LiInC [#216] by r2SCAN → volumetric mass density 5.720 g cm⁻³, average distance from each atom to its closest neighbor 2.328 Å, lattice parameter along the a axis 5.375 Å, avg. NN distance at the In site (4 neighbors) 2.328 Å
TiNb3 [#71] by r2SCAN → volumetric mass density 7.630 g cm⁻³, average distance from each atom to its closest neighbor 2.772 Å, lattice parameter along the a axis 3.297 Å, unit-cell parameter b 4.760 Å, c-axis length 9.058 Å, mean distance between the Nb site and its first-shell neighbors 2.989 Å